Task: estimate the r²SCAN+SOC result for Pd3Se (110) (Cmcm, #63) (9.1 Å thick layer) (remark: doubtful: it includes the strain energy of another functional's geometry).
Answer: surface energy γ 1.10 J/m^2

Task: estimate the MEAM (force field) result for Fe4Co (010) (Fmmm, #69) (7.9 Å thick layer).
Answer: surface energy γ 2.30 J/m^2

Q: What does PBEsol give for Hf4RhCu (110) (P4/mmm, #123) (9.0 Å thick layer)?
A: The surface energy γ is 2.01 J/m^2.

Q: What does HSE06 give for BaAg3Sb2 (100) (C2/m, #12) (7.9 Å thick layer) (remark: doubtful: it includes the strain energy of another functional's geometry)?
A: The surface energy γ is 0.65 J/m^2.

Q: What does optPBE-vdW give for Pb3Sn2SSe4 (100) (I4/mmm, #139) (6.4 Å thick layer) (remark: doubtful: it includes the strain energy of another functional's geometry)?
A: The surface energy γ is 0.60 J/m^2.

Task: estimate the PBEsol result for BaIr (10-10) (P63/mmc, #194) (11.3 Å thick layer) (remark: doubtful: the cells may differ in a second way, such as a distortion that only some of them made, so their differences needn't come from the stated change).
Answer: surface energy γ 0.88 J/m^2

Task: estimate the HSE06 result for the (100) surface of Cu8Al3 (C2/m) (11.9 Å film) (remark: doubtful: it includes the strain energy of another functional's geometry).
Answer: surface energy γ 1.71 J/m^2

Task: estimate the PBEsol result for Sr8Ca (001) (I4/mmm, #139) (5.9 Å thick layer).
Answer: surface energy γ 0.39 J/m^2

Task: estimate the vdW-DF-cx result for the (11-20) surface of LiBaBi (P63/mmc) (9.9 Å film).
Answer: surface energy γ 0.80 J/m^2

Task: estimate the HSE06 result for L12 TiRh3 (111) (6.6 Å thick layer) (remark: doubtful: it includes the strain energy of another functional's geometry).
Answer: surface energy γ 2.41 J/m^2

Task: estimate the r²SCAN+SOC result for In3SbS6 (010) (P21/m, #11) (5.8 Å thick layer) (remark: doubtful: it includes the strain energy of another functional's geometry).
Answer: surface energy γ 0.61 J/m^2

Q: What does PBEsol give for MnCo4Al5 (110) (P4/mmm, #123) (4.0 Å thick layer)?
A: The surface energy γ is 2.42 J/m^2.

Task: estimate the HSE06 result for Hf3PTe3 (010) (P21/m, #11) (7.6 Å thick layer) (remark: doubtful: it includes the strain energy of another functional's geometry).
Answer: surface energy γ 0.95 J/m^2

Q: What does LDA (VWN) give for TaPt (101) (P4/mmm, #123) (18.4 Å thick layer) (remark: doubtful: it includes the strain energy of another functional's geometry)?
A: The surface energy γ is 2.64 J/m^2.

Task: estimate the HSE03+SOC result for Ta2Mo2CN (11-20) (P-3m1, #164) (9.3 Å thick layer) (remark: doubtful: it includes the strain energy of another functional's geometry).
Answer: surface energy γ 2.89 J/m^2

Task: estimate the PET-OMat-S (machine-learned potential) result for BaPtZn (11-20) (P63/mmc, #194) (8.8 Å thick layer).
Answer: surface energy γ 0.56 J/m^2

Q: What does HSE06 give for Mg4CuIn (010) (C2/c, #15) (12.4 Å thick layer) (remark: doubtful: it includes the strain energy of another functional's geometry)?
A: The surface energy γ is 0.61 J/m^2.

Q: What does HSE06 give for La2PtAl6Si4 (10-11) (R-3m, #166) (7.2 Å thick layer) (remark: doubtful: it includes the strain energy of another functional's geometry)?
A: The surface energy γ is 1.21 J/m^2.

Q: What does PBEsol give for silver antimony sulfide (010) (Pnma, #62) (9.6 Å thick layer)?
A: The surface energy γ is 0.27 J/m^2.

Q: What does HSE06 give for tin ditelluride (10-11) (P-3m1, #164) (9.3 Å thick layer) (remark: doubtful: it includes the strain energy of another functional's geometry)?
A: The surface energy γ is 0.40 J/m^2.

Task: estimate the r2SCAN result for the (11-20) surface of Pt3Ni4 (R3m) (5.3 Å film).
Answer: surface energy γ 2.14 J/m^2

Q: What does LDA give for BaScAuS3 (010) (P21/m, #11) (9.8 Å thick layer) (remark: doubtful: it includes the strain energy of another functional's geometry)?
A: The surface energy γ is 0.75 J/m^2.

Task: estimate the PET-OMAD-S (machine-learned potential) result for the (10-11) surface of Mo3N2 (R-3c) (8.3 Å film).
Answer: surface energy γ 2.18 J/m^2

Task: estimate the PBEsol result for In2Ga2N3As (010) (Cm, #8) (5.1 Å thick layer).
Answer: surface energy γ 0.84 J/m^2